Simulation summary

At the r2SCAN+D3(BJ) level, a Hg atom occupying an In lattice site (6-fold site) in hexagonal In$_{2}$S$_{4}$Zn [P$\bar{3}$m1, #164] (1/12 substitution) shows a mean distance between the dopant and its 6 nearest neighbours of 2.844 Å and an atomic volume change ΔΩ/Ω$_{0}$ of -1.199 %.